formula & system & theory & remark & result \\
\hline
polar orthorhombic HfO2 (space group 29) with cation-site Mg at 3.12% and compensating O vacancies on 1.56% of the O sublattice & (111) film, in-plane biaxial strain -2%, a single quasi-random Hf31MgO63 configuration & r2SCAN+rVV10 & - & mean Bader charge on Mg atoms 1.77 e; mean Bader charge on Hf atoms 2.72 e; mean Bader charge on O atoms -1.37 e \\
Hf0.5Zr0.5O2 in the tetragonal P42/nmc structure with Mg replacing 3.12% of the cations, charge-balanced by vacancies on 1.56% of the O sites & εxx = εyy = +2% referred to the polar phase's (111) plane, this phase's own lowest-energy orientation, one SQS realization, Zr16Hf15MgO63 & r2SCAN+rVV10 & the tetragonal cell is distorted, and is tetragonal only on average & mean Bader charge on Mg atoms 1.77 e; mean Bader charge on Hf atoms 2.73 e; mean Bader charge on Zr atoms 2.69 e; mean Bader charge on O atoms -1.36 e \\